Simulation summary

rev-vdW-DF2 gives CH2CNHCH adsorbed on Ru(0001) (remark: this method missed its lab check) a formation energy taking CH4(g), NH3(g) and H2(g) as reference states of 2.72 eV.

HSE06 hybrid DFT gives wurtzite GaN containing 25 at.% dysprosium relative to total cations (stress-free, one quasi-random Ga36Dy12N48 cell) (remark: not checked against measurements) a thickness coupling coefficient kt² of 7.0 %.